Calculated properties

Compound  Symmetry  System  Theory  Remark  Result
β-Si3N4(0001) with 6.0 Cl and 6.0 NH per nm²  -  etch step (*N)2SiCl2 + HF(g) → (*N)SiCl2F + *NH (HF breaking the Si-N back bond; once the site has reacted with 1 HCl; the site also has a dative bond to *NH2), 1.50 nm² cell  HSE06-D3(BJ)//r²SCAN+rVV10 with a ωB97M-V cluster correction  not checked against measurements; includes the relief of any strain from the step before; other bonds change too  ΔE_rxn from isolated reactants to product -1.82 eV
ferroelectric orthorhombic HfO₂  -  Ti_Hf, charge -1, spin 1/2, about C1 symmetry, nucleus: O with 1 Ti at 2.03 Å and 2 Hf at 2.10 Å, 2.03 Å from the atom with the most spin  HSE  the electron may be partly the host's own  oxygen-17 hyperfine interaction tensor eigenvalue closest to zero 0.16 MHz; ¹⁷O principal hyperfine coupling constant (middle by magnitude) 5.15 MHz; largest-magnitude principal value of the ¹⁷O hyperfine tensor 5.78 MHz; core contribution to the ¹⁷O Fermi contact term -0.15 MHz
interstitial H near the interface of Al2O3 on As-terminated GaAs(001)  -  3.5 Å into the amorphous Al2O3 from interface 2, the lower As-terminated (001) face of GaAs against Al2O3, bonded to 1 O at charge +1, bonded to 1 Al at charge -1  HSE  one site in one model; one charge is only metastable; this method missed its lab check; includes rebonding  configuration coordinate displacement ΔQ for the +1/-1 transition 12.5 amu^½ Å
(110)-stacked superlattice of perovskite-structured SrTiO₃ and CaTiO₃  -  3 and 1 cation planes in turn, stress-free, space group Pnc2, pseudocubic axes a ≤ b  r²SCAN+rVV10  not checked against measurements  length of lattice vector a 3.870 Å; cell parameter along the b axis 3.870 Å; lattice constant c 3.903 Å; cell volume per formula unit 58.45 Å^3; average inter-octahedral bond angle at the shared anions 165.4 deg
Ti(CH₃)Cl₃···HN(CH₃)₂ reactant complex on the gas-phase protonolysis pathway to Ti(N(CH₃)₂)(CH₃)Cl₂ + HCl  -  total electron spin 0  ωB97M-V//ωB97X-D3(BJ)  not checked against measurements  ΔH_298 with respect to the isolated reactants -71.1 kJ mol⁻¹
A-La₂O₃  -  nearest-neighbor Hᵢ–Si_La pair, charge -2, C1 symmetry, local vibrational mode: the highest of 5  RPBE at r²SCAN's lattice  the structure may be metastable in r2SCAN  mode frequency (harmonic) 1053 1/cm
CH₃CH₂I(ads) → CH₂CH₂I(ads) + H(ads) on Rh(111) at a CO precoverage of 9.9 nm⁻²  -  lateral cell area: 1.01 nm²  optB88-vdW//rev-vdW-DF2  not checked against measurements  ΔE_rxn (species adsorbed separately) 0.95 eV
polar o-phase (Pca21) Hf₀.₅Zr₀.₅O₂ (111) film with 6 layers of metal ions and vacuum on both sides  -  polar axis c, Hf and Zr in alternate planes, with 1 × (OH⁻ added on the positive face and H⁺ added on the negative face), doped with 1 La for Hf and 1 interstitial H per 45 Å² cell, dopants in the middle layers  r²SCAN on r²SCAN+rVV10 geometries  not checked against measurements  energy of solution of hexagonal La₂O₃ with uptake of H₂O and formation of monoclinic HfO₂ 0.475 eV per La
MgZnO₂ (Pmc2₁) with 12.5% In substitution for Zn (2.6×10²¹ cm⁻³)  -  ordered alloy phase, periodic dopants in the neutral charge state, undoped r2SCAN lattice vectors, spin-orbit effects omitted  r²SCAN  not checked against measurements  free electrons per dopant 1
hydrogen-free diamond(100) (2×1) symmetric-dimer surface  -  C atom (in C4H12NSi; bonded to 3 H and Si; one of 2 alike) of reacted SiMe3(NMe2) (split into C4H12NSi (on C) and CH3 (on C)), at a coverage of 0.99/nm²  r²SCAN+rVV10  other products may be lower  r(C-H) 1.09 Å; r(C-Si) 1.88 Å; vertical position with respect to the top non-H surface atom prior to adsorption 3.2 Å
quartz (SiO₂)  P3₂21  nearest-neighbor V_O–Ge_Si pair, net spin moment: 1 μB for charge +1, 0 μB for charge 0, metastable defect configuration for charge 0  HISS + one-dimensional multiphonon theory with HSE06 coupling  one charge is never the lowest (negative U); other routes probably dominate; such values missed their lab check badly, and real capture can be far faster  direct non-radiative multiphonon capture cross-section for electrons at 300 K, defect initially in charge state +1 2.1e-24 cm²
interstitial O in amorphous In-Zn oxide (In:Zn = 1:3)  -  at a site where it rests at charge 0 as a peroxide ion, with O bonded to Zn at 1.98 Å, Zn at 2.00 Å, and O bonded to Zn at 1.99 Å, In at 2.14 Å  DD-PBE0  a learned potential made the glass; not checked against measurements, and a related check on crystals missed; a single hole may be bound too weakly; one site in one model; includes a lasting rearrangement of the glass  charge-state transition level (0/−) under the CBM 0.32 eV; charge-state transition level (−/2−) under the CBM 1.39 eV; charge-state transition level (0/−) referenced to the VBM 2.53 eV; charge-state transition level (−/2−) referenced to the VBM 1.46 eV
amorphous mixed oxide of indium, gallium and zinc in the atomic proportions 2:3:1  -  metal with a share of the trapped electrons at interstitial H (charge -1; with two electrons trapped on metals)  HSE06 ΔSCF on r²SCAN geometries  not checked against measurements; a learned potential made the glass; some sites may ionize in a larger cell; some sites include a lasting rearrangement of the glass; most sites are probably less stable than at charge +1  1σ of the Zn 2p CLS (N = 4 sites with Zn as that atom) 0.44 eV
gaseous InO2  -  name: indium dioxide  binary-encounter-Bethe (BEB) theory on Hartree-Fock orbitals with an ωB97M-V threshold  not checked against measurements  Maxwellian EII rate coefficient at kT_e = 2 eV 1.8e-16 m³/s; Maxwellian EII rate coefficient at kT_e = 3 eV 1.4e-15 m³/s; Maxwellian EII rate coefficient at kT_e = 5 eV 8.7e-15 m³/s; Maxwellian EII rate coefficient at kT_e = 10 eV 4.4e-14 m³/s
NbI₅ + Al(C₂H₅)₃ → Nb(C₂H₅)I₄ + Al(C₂H₅)₂I ligand-exchange transition state in the gas phase  -  elementary reaction 1 of 2 in the spin-singlet route  ωB97X-D3(BJ)  -  modulus of the imaginary frequency ω‡ 39 1/cm; Hirshfeld partial charge summed over the first reactant's atoms 0.18 e
reaction Al(CH3)(Cp)* → Al(Cp)* + CH3* on Al/Cu-terminated η2-CuAl(001) (axes b < c < a)  -  -  RPBE//rev-vdW-DF2  this method puts whole depositions too far uphill  ΔE_rxn (species adsorbed separately) -0.55 eV
tetragonal Al₃Hf  I4/mmm  suspended (112)-oriented film, 0.7 nm in thickness,, D0₂₂ (tI8) phase, 3-atomic-layer film, temperature 300 K, current flowing along [111̄]  r²SCAN  not checked against measurements  ballistic conductance per unit width 3.91 G₀/nm; ballistic conductance per unit cross-sectional area 0.430 ×10¹⁵ S/m²; ballistic conductance per area normalized to the bulk value 0.886; conductivity normalised by its bulk value at the same constant τ 0.469
a-InGaO (In:Ga = 1:2)  -  Ga atom (bonded to 5 O; 3.18 Å from the defect) at interstitial H (charge -1; as H on metal; nearest metals Ga at 1.6 Å, Ga at 2.0 Å, Ga at 2.9 Å, Ga at 3.0 Å and In at 3.1 Å)  LAK on r²SCAN geometries  such values missed their lab check; a learned potential made the glass; usually not the lowest form at this charge; the sign means little, as η is near 1  gallium-71 quadrupolar coupling C_Q -9.4 MHz
hexagonal TaB₂  P6/mmm  Mg_Ta  RPBE on r²SCAN geometries  not checked against measurements  solution energy of Mg relative to bulk Mg and bulk Ta 0.43 eV
gas-phase dissociative electron attachment e⁻ + MoO2H(iPr-amd) → MoO2(iPr-amd)⁻ + H  -  iPr-amd: N,N'-diisopropylacetamidinato  PBE0-D3(BJ)//ωB97X-D3(BJ)  not checked against measurements  thermochemical onset at 0 K 1.33 eV
hexagonal Ti₅Si₃  P6₃/mcm  Crᵢ diffusion  RPBE on r²SCAN geometries  -  transition-state chromium magnetic moment 0 Bohr magnetons
interstitial W in phosphosilicate glass, one P to every eight Si  -  defect charge 0, ensemble average over cells  DD-PBE0 on r²SCAN geometries  not checked against measurements; the glass is a bond-switching model; a lower path may be missing; an electronic state is unsure  barrier for 10 Å migration out of its deepest site 4.75 eV
N-doped diamond (Fd-3m) with [N] = 5.5×10²¹ cm⁻³ (3.12 at.% on C sites)  -  periodically repeated neutral impurity with 3m point symmetry, at the pure host's r2SCAN lattice constants, SOC not included  HSE06 on r²SCAN geometries  not checked against measurements  conduction-band shift ΔE_c relative to the undoped crystal, aligned at the host cores -0.223 eV; fraction of spectral weight preserved at the conduction band edge 62 %; N-projected weight of the conduction-band edge 10 %; exchange splitting of the conduction band minimum (minority minus majority spin) -0.640 eV
bare InAs(110)  -  reaction H2 → H* + H* (dissociative adsorption), 1.57 nm² cell  r²SCAN+rVV10  not checked against measurements  adsorption energy of the reactant before it reacts (negative values mean binding) -0.08 eV; energy of reaction, from isolated reactants to product 0.43 eV; E_rxn at the most stable site found (product vs. separated reactants) 0.07 eV